When the gas-phase reaction GeH3(SiH3) → GeH2(SiH3) + H is calculated with PBE0-D3(BJ), the reactant Ge-H distance to the leaving group is 1.529 Å, the Wiberg-Mayer bond order to the leaving group (total) is 0.97, the relaxed force constant of the cleaved bond, before cleavage is 266 N/m, the Q_Bader(L), L = leaving ligand, reactant geometry is -0.34 e and the electronic dissociation energy with fragments kept at their geometries in the reactant is 349 kJ/mol.